Computed values

According to M08-HX, BiInSb2S6 (R3m) has a calculated E_gap of 3.21 eV. According to r2SCAN, Ni3Sb (I4/mmm) has a density of states within about 0.4 eV of the Fermi energy of 0.809 states/eV per atom. At the PET-OMat-S (machine-learned potential) level, ordered Ga0.25Al0.75P0.75Sb0.25 (Cm) (ε_[010] = -3%, uniaxial) shows a lowest q = 0 optical phonon frequency ν_opt (minus sign if imaginary) of 57.10 cm⁻¹. At the WC level, Ba2Au (I4/mmm) shows a density of states within about 0.2 eV of the Fermi energy of 0.914 states/eV per atom and an average band velocity magnitude at E_F of 3.998 10⁵ m/s. At the PBEsol0 level, ordered In0.2Ga0.8P0.2As0.8 (Cm) shows a calculated E_gap of 1.95 eV. According to GFN1-xTB (tight binding), ordered PbSe0.8Te0.2 (R-3m) (remark: without LO-TO splitting) has an ω_max(Γ) of 191 cm⁻¹. According to rev-vdW-DF2, PdNiGe (P4/nmm) (biaxial ε_∥ = -0.75%, (110) plane) has a density of states within about 0.2 eV of the Fermi energy of 0.168 states/eV per atom. At the r²SCAN+SOC level, SrZrAu2Zn2 (P-3m1) shows a density of states within about 0.2 eV of the Fermi energy of 0.601 states/eV per atom. According to PET-OMat-S (machine-learned potential), InGa6As5Sb2 (Imm2) has a Debye temperature from elastic wave velocities of 271.1 K. At the HISS level, ScBr2I (C2/m) (on the lattice of TlBr2I) shows a calculated direct gap E_g,dir of 0.869 eV. At the LDA (VWN) level, HfTa3C2As2 (P3m1) shows a density of states within about 0.2 eV of the Fermi energy of 0.247 states/eV per atom. According to MACE-MPA-0+D3(BJ) (machine-learned potential), Be2Cd2SeTe3 (Amm2) has an average volume per atom of 26.4 Å³ per atom. According to r2SCAN, MgScMn2Al (I-4m2) has a density of states within about 0.4 eV of the Fermi energy of 0.759 states/eV per atom, a spin polarisation in the vicinity of the Fermi level of -23.88 % and a max. atomic spin moment m_s of 1.947 Bohr magnetons. At the PET-MAD-S 1.6 (machine-learned potential) level, Pt4Pb (I4/m) shows a lowest q = 0 optical phonon frequency ν_opt (minus sign if imaginary) of 72.46 cm⁻¹. At the r2SCAN level, BaAg2NbS4 (I222) shows a mass per unit volume of 4.811 g cm⁻³, an avg. NN distance r_NN of 2.490 Å, a lattice constant a of 6.794 Å, a unit-cell edge length b of 7.153 Å, a c-axis lattice parameter of 8.155 Å and an avg. NN distance at the Nb site (4 neighbors) of 2.327 Å. According to r2SCAN, CsInW2O8 (P-3m1) has a calculated E_gap of 5.30 eV.